Calculated properties

* IrPtNi2Si2 (space group P4mm): SevenNet-l3i5 (machine-learned potential) C44 39.16 GPa, polycrystalline Poisson's ratio ν (Hill average) 0.402, longitudinal wave velocity of the polycrystalline aggregate 5.283 km/s, polycrystalline transverse sound velocity 2.142 km/s, θ_D^el 308.8 K
* Mg4CuSi (space group I422): PET-OMat-S (machine-learned potential) C44 24.59 GPa, polycrystalline Poisson's ratio ν (Hill average) 0.332, longitudinal wave velocity of the polycrystalline aggregate 5.314 km/s, polycrystalline transverse sound velocity 2.667 km/s, θ_D^el 335.8 K